{"compound": "amorphous SiO2 with 4.1 OH/nm²", "system": "reaction [C2H3O2]* + HfCp2Cl2 → Cl* + [C2H3O2]Hf(C5H5)2Cl (HfCp2Cl2 = dichlorobis(cyclopentadienyl)hafnium) at a full inhibitor layer of acetic acid (bound by AcOH + OH* → C2H3O2* + H2O; 3.4 per nm²), 1.45 nm² supercell", "method": "ωB97M-V//r2SCAN+rVV10", "remark": "not checked against measurements; a spectator ligand has slipped on or left its metal; from a constrained structure, not a true saddle; one patch of a glass that a learned potential made; the slab has a lower form", "TS energy relative to separated reactants [eV]": 1.32, "surface reaction barrier starting from the adsorbed state [eV]": 2.37}